Calculations on a surface O atom (bonded to H and Si, and to Hf of the adsorbate; level with the adsorbate-free surface's top heavy atom) beside the adsorbed product of the step O-Hf(NEtMe)3* + iPrOH → O-Hf(NEtMe)2(OiPr)* + HNEtMe (earlier: Hf(NEtMe)4 binds at O-H and loses NEtMe as HNEtMe) on (101) surface of α-cristobalite SiO2 with a single-silanol density of 4.9 nm⁻² (coverage 0.61 per nm²) with PBEsol ΔSCF on r²SCAN+rVV10 geometries (remark: its lab check passed, but had no case like this; the product may have lower forms) yield an O 1s core-level binding energy (CLBE, from the surface's pre-adsorption vacuum level, aligned to one measured peak) of 538.68 eV and an O 1s core-level shift with respect to the substrate line of 0.74 eV.
With PBEsol, we obtain for the band of the O-H stretch of hydrogen-bonded OH bonded to Ga (2 modes per cell) on hydroxyl-terminated beta-Ga2O3(010) with 5.8 terminal and 5.8 bridged OH per nm² (1.4 nm² cell) an average length of the bonds undergoing the stretching vibration of 0.997 Å.
Calculations on adsorbed CH3F on Co(0001) with rev-vdW-DF2 yield a d(C–H) in the adsorbate of 1.10 Å and a d(C–F) in the adsorbate of 1.42 Å.
With PBEsol (partly with r²SCAN force constants) + T-matrix and Boltzmann transport, we obtain for Au on In's site in ZnInGaO4 (R3m) (ordered model, charge +2, no free-carrier scattering, 1e20 defects/cm³, averaged over directions) (remark: the same calculation in r2SCAN missed its lab check on dopants that give free carriers; the defect's scattering is probably a little low; the change in the bonds probably reaches beyond the atoms calculated; the real, disordered material conducts heat much less well) a phonon thermal conductivity at 300 K with defect-induced force-constant changes but no mass difference of 19.9 W/m-K.
With r²SCAN+rVV10 + harmonic transition-state theory on rescaled r²SCAN geometries and vibrations, we obtain for F migration by the interstitial mechanism in ScAl (Pm-3m) (remark: not checked against measurements) a common logarithm of the diffusion constant in m² s⁻¹ at 100 °C of -21.7, a common logarithm of the diffusion constant in m² s⁻¹ at 400 °C of -15.1, a common logarithm of the diffusion constant in m² s⁻¹ at 800 °C of -12.1, an activation energy for diffusion from the Arrhenius slope at 400 °C of 1.09 eV and a log₁₀[D₀/(m² s⁻¹)] at 400 °C of -6.9.
Calculations on a random zinc-blende Cd0.75Zn0.25Te alloy with r2SCAN yield an average net Bader charge of Cd of 0.61 e, an average net Bader charge of Zn of 0.62 e and an average net Bader charge of Te of -0.62 e.
With rev-vdW-DF2, we obtain for the Rh(CH3)(CO)2* fragmentation step giving Rh(CO)2* + CH3* on a RhAl(110) slab with an Al/Rh mixed termination a r(Rh···C) of the scissile bond in the transition structure of 2.42 Å, a magnitude of the imaginary frequency at the transition state in the rigid-slab approximation of 150 1/cm, a net charge on the adsorbate at the saddle point (Bader partitioning) of -1.47 e and a ZPE correction to the forward barrier of -0.08 eV.
Calculations on the reaction CHCHCO* + O* → CCHCO* + OH* on Ru(0001) with rev-vdW-DF2 yield a r(C···H) of the scissile bond in the transition structure of 1.51 Å, a hydrogen-oxygen distance in the activated complex (bond being formed) of 1.27 Å, a magnitude of the imaginary frequency at the transition state in the rigid-slab approximation of 1633 1/cm, a net charge on the adsorbate at the saddle point (Bader partitioning) of -1.65 e and a ZPE correction to the forward barrier of -0.15 eV.